Compound & Space group & Case & observed & Theory & Result \\
\hline
orthorhombic BaSi$_6$ON$_8$ & Imm2 & - & - & GW (G₀W₀@r2SCAN) & calculated band gap 6.43 eV \\
HoCoSi2 & Cmcm & - & - & DFT (r2SCAN) & mean screening shift of Co 2p3/2 -0.05 eV \\
BaZrSe2 & P4/mmm & - & - & DFT (r2SCAN) & density 5.61 g/cm³; energy above competing phases 574 meV/atom; cohesive energy 4.59 eV/atom; states at Fermi level 0.49 per eV per atom \\
monoclinic In$_2$TeSe$_2$ & Cc & - & - & r2SCAN+rVV10 & electron effective mass 0.15 electron masses \\
tetragonal vanadia (V$_2$O$_5$) & P4/n & - & V2O5 (Pmmn): formation enthalpy = -1552 kJ/mol (298 K) & r2SCAN+U+rVV10 & formation energy -2.27 eV per atom \\
monoclinic Hg$_2$OCl & C2/m & - & - & the Bethe-Salpeter equation (on r2SCAN's bands) & binding energy of the lowest singlet exciton by the Bethe-Salpeter equation 0.244 eV \\
monoclinic copper mercury aluminum bromide CuHgAlBr$_6$ & C2 & - & - & r2SCAN+D4 & formation energy -0.81 eV per atom \\
tetragonal ordered K$_{0.5}$Na$_{0.5}$AuH$_3$ & P4/m & - & - & hybrid DFT (HSE06) & calculated least direct gap 3.16 eV \\
orthorhombic titanium tantalum boride Ti$_2$TaB$_4$ & Imm2 & - & - & DFT (r2SCAN) & phonon-limited resistivity at 300 K 10.5 μΩ cm \\
Na2Ti3O7 & P21/m & gap: G0W0 & - & the Bethe-Salpeter equation (on r2SCAN's bands, from G0W0's gap) & calculated photon energy of the first bright exciton (counted from G0W0's gap) 4.44 eV \\
rhombohedral potassium tricyanomethanide (KC$_4$N$_3$) & R32 & - & - & the Bethe-Salpeter equation (on r2SCAN's bands) & binding energy of the lowest singlet exciton by the Bethe-Salpeter equation 3.427 eV; height of the first bright exciton above the lowest singlet 1828 meV; total oscillator strength of the first bright exciton 5.74 per nm³; best-polarised oscillator strength of the first bright exciton 8.6 per nm³; height of the lowest singlet exciton above the lowest triplet 266.3 meV \\
SrAs2 & P21/m & - & - & hybrid DFT (HSE06) & formation energy -0.82 eV per atom \\
orthorhombic intermetallic BaCuSn$_2$ & Cmcm & - & - & DFT (r2SCAN) & magnetic moment 0.00 μB per atom \\
tetragonal Sr$_2$CdSi$_2$O$_7$ & P-42$_1$m & - & - & DFT (r2SCAN) & density-of-states mass of the electrons 0.47 mₑ; electron mass in the lightest direction 0.44 mₑ; electron mass in the heaviest direction 0.55 mₑ; electrons' distance to the next band at their edge 2.18 eV; density-of-states mass of the holes 4.05 mₑ; hole mass in the lightest direction 1.50 mₑ \\
hexagonal intermetallic KZnBi & P6$_3$/mmc & - & - & HSE06 with spin-orbit coupling & band gap by HSE06 with spin-orbit coupling 0.19 eV; topological band gap by HSE06 0.19 eV \\
HfTaC2 & R-3m & - & Ta0.5Hf0.5C (alloy, rock salt, Fm-3m): density = 13.6 g/cm³ (X-ray diffraction) & DFT (r2SCAN) & density 13.58 g/cm³; energy above competing phases -14 meV/atom; cohesive energy 8.32 eV/atom; states at Fermi level 0.27 per eV per atom \\